1. TiSrO₃ in R3̄c, substitutional europium on the strontium site (Eu_Sr), optimal growth conditions for forming the defect: r2SCAN with HSE06 band edges (remark: By its imaginary polar vibration the perfect crystal would distort at 0 K, and these numbers are for the undistorted form) formation energy with Fermi level at valence band top (charge +2) -2.19 eV, formation energy with Fermi level at valence band top (charge +1) -2.26 eV, formation energy with Fermi level at valence band top (charge 0) -0.05 eV, formation energy with Fermi level at valence band top (charge -1) 3.69 eV
2. C6H8Ag2N4O6S in P-1, (1-11) surface, ending in Ag (out of AgC2HSO) over HN (out of HNO), O, CN, O (out of HNO), C2HSO (out of AgC2HSO) and 2 H, from the bulk band edges: DFT-HSE06 electron affinity 3.85 eV
3. LiPr₂C₂N₄F₃ in C2/c, neutral fluorine-site vacancy (V_F), 8f (0.19, 0.12, 0.37), under fluorine-rich growth conditions: DFT-r2SCAN formation energy 6.49 eV
4. TiFeRhAl in F-43m, C on Al's site, in the growth that favours it most: r2SCAN with HSE06 band edges (remark: further charges may be stable) formation energy with Fermi level at valence band top (charge +1) 5.45 eV
5. beta-Si₃N₄, aluminum-carbon pair (Al_Si–C_Si): DFT-r2SCAN binding energy (positive if they attract) (Al_Si(0) + C_Si(0) → Al_Si–C_Si(0)) 0.87 eV, binding energy (positive if they attract) (Al_Si(-1) + C_Si(0) → Al_Si–C_Si(-1)) 0.17 eV, binding energy (positive if they attract) (Al_Si(-1) + C_Si(-1) → Al_Si–C_Si(-2)) -0.14 eV, binding energy (positive if they attract) (Al_Si(-1) + C_Si(-2) → Al_Si–C_Si(-3)) -0.61 eV
6. marcasite FeTe2 in Pnnm, (101) surface, ending in Te over Fe, from the bulk band edges: DFT-HSE06 electron affinity 3.66 eV
7. Ca₀.₅Ba₀.₅WO₄ in C2/c, random mixed crystal: DFT-HSE06 theoretical band gap 6.02 eV
8. AlCdAgTe₃ in Cm, self-localized electron: r2SCAN+rVV10 (remark: no self-trapped carrier was found) trapping energy 0.00 eV
9. CaS₂C₂N₂ in C2/c, nitrogen-site vacancy (V_N): r2SCAN with HSE06 band edges transition level above valence band (+1/0) 2.05 eV, transition level below conduction band (+1/0) 2.54 eV, transition level above valence band (0/-2) 3.14 eV, transition level below conduction band (0/-2) 1.46 eV, transition level above valence band (-2/-3) 4.13 eV, transition level below conduction band (-2/-3) 0.47 eV
10. Zn₂HgSe₃ in Cc, substitutional nitrogen on the selenium site (N_Se), 4a position with (x, y, z) = (0.14, 0.26, 0.87): DFT-HSE06 transition level above valence band (0/-1) 0.04 eV, transition level below conduction band (0/-1) 1.40 eV
11. Na₂CaP₂S₆·8H₂O in C2/c, (111̄) facet, S-terminated, with NaPS beneath: r2SCAN+rVV10 surface energy 0.61 J/m²
12. Zn2SnSiAs4 in I-4, (110) surface, ending in ZnSnAs2 over As, from the bulk band edges: DFT-r2SCAN ionization potential 5.09 eV
13. AgIn2AsS2 in I-4m2, In vacancy, in the growth that favours it most: r2SCAN+rVV10 with HSE06 band edges (remark: further charges may be stable) formation energy with Fermi level in mid gap 2.51 eV
14. hafnon (HfSiO₄), yttrium-vacancy pair (Y_Hf–V_O): DFT-r2SCAN binding energy (positive if they attract) (Y_Hf(-1) + v_O(+2) → Y_Hf–v_O(+1)) 0.99 eV, binding energy (positive if they attract) (Y_Hf(-1) + v_O(0) → Y_Hf–v_O(-1)) 0.36 eV, binding energy (positive if they attract) (Y_Hf(-1) + v_O(-1) → Y_Hf–v_O(-2)) -0.13 eV, binding energy (positive if they attract) (Y_Hf(-1) + v_O(-2) → Y_Hf–v_O(-3)) -0.96 eV
15. NbLaNaKO₅ in P4/nmm, hole trapped by its own lattice distortion: DFT-r2SCAN trapping energy 0.96 eV, level above valence band 2.63 eV, distortion energy 1.67 eV
16. Fe2InO4 in P2/c, (30-1) surface, ending in O (out of InO2) over Fe, O (out of InO2), Fe, O, InO (out of InO2), O, Fe, O, InO (out of InO2) and O: DFT-r2SCAN filled surface states above valence top 0.15 eV, tensile surface stress averaged over directions 2.3 N/m
17. Ba3AlO4F in Pnma, (100) surface, ending in O over Ba: DFT-r2SCAN outer atoms move out from slab middle (O) -0.28 Å
18. VCa₂N₃ in C2/c, (101̄) facet, CaV-terminated, with CaN₂ beneath: DFT-r2SCAN surface energy 1.21 J/m²
19. RuAl2 in Fddd, (111) surface, ending in Al over Al and Ru: DFT-r2SCAN outer atoms move out from slab middle (Al) -0.17 Å
20. YAgHfS4 in Imma, (011) surface, ending in half a plane of Y over Ag: DFT-r2SCAN surface energy 0.68 J/m²
21. ZnSr₂O₃ in Pnma, zinc-on-strontium antisite defect (Zn_Sr), 4c site at fractional coordinates (0.22, 0.25, 0.95), growth optimized for forming this defect: r2SCAN with HSE06 band edges formation energy with Fermi level at valence band top (charge +2) 1.37 eV, formation energy with Fermi level at valence band top (charge +1) 0.61 eV, formation energy with Fermi level at valence band top (charge 0) 1.31 eV, formation energy with Fermi level at valence band top (charge -1) 5.06 eV, formation energy with Fermi level at valence band top (charge -2) 9.12 eV
22. 6H-perovskite MgBa₃Sb₂O₉, barium-site vacancy (V_Ba), 4f position, fractional coordinates 1/3, 2/3, 0.09: r2SCAN with HSE06 band edges unpaired electrons (charge -1) 1, unpaired electrons (charge -2) 0.00
23. SnCdCu₂TeSe₃ in Cm, tin-site vacancy (V_Sn), optimal growth conditions for forming the defect: r2SCAN+rVV10 with HSE06 band edges formation energy with Fermi level at valence band top (charge +2) 1.97 eV
24. GdHBr2 in P63/mmc: r2SCAN+rVV10 net magnetic moment 0.00 μB per atom
25. RuYNaH₆ in F4̄3m, yttrium-on-sodium antisite defect (Y_Na), optimal growth conditions for forming the defect: r2SCAN with HSE06 band edges (remark: further charges may be stable) formation energy with Fermi level in mid gap -1.91 eV
26. ordered Mg₀.₅Zn₀.₅Se in P4̄m2, neutral selenium-site vacancy (V_Se), Se-rich: r2SCAN+rVV10 unrelaxed formation energy 4.68 eV, change of net moment 0.0 μB
27. Pb₆B₁₀O₂₁ in P1̄, substitutional chlorine on the oxygen site (Cl_O), 2i site at (0.45, 0.78, 0.47), under the growth conditions most favorable for the defect: r2SCAN with HSE06 band edges (remark: further charges may be stable) formation energy with Fermi level at valence band top (charge +1) -0.39 eV, formation energy with Fermi level at valence band top (charge 0) 2.77 eV, formation energy with Fermi level at valence band top (charge -1) 6.75 eV
28. AlNa₃S₃ in P2₁/c, (102̄) facet, Na-terminated, with Na beneath: DFT-r2SCAN surface energy 0.34 J/m²
29. Sb₂S₃ in C2/m, neutral sulfur-site vacancy (V_S), 4i, frac. coords. 0.15 0 0.17, μ_S at the S-rich limit: r2SCAN+rVV10 formation energy 1.52 eV
30. SrMg2S3 in P-3m1, S vacancy, site 1b at 0 0 0.5: r2SCAN with HSE06 band edges (remark: further charges may be stable) transition level above valence band (+2/+1) 2.36 eV, transition level below conduction band (+2/+1) 1.18 eV, transition level above valence band (+1/0) 2.78 eV, transition level below conduction band (+1/0) 0.75 eV
31. Zn2TeSe in P-4m2, Ni on Zn's site, in the growth that favours it most: r2SCAN+rVV10 with HSE06 band edges formation energy with Fermi level at valence band top (charge +1) 0.62 eV, formation energy with Fermi level at valence band top (charge 0) 0.55 eV, formation energy with Fermi level at valence band top (charge -1) 1.98 eV, formation energy with Fermi level at valence band top (charge -2) 4.50 eV
32. alpha-Ta2C in P-3m1: DFT-r2SCAN formation energy -0.70 eV per atom [observed: formation enthalpy = -51 kcal/mol, or -0.737 eV/atom (298 K)]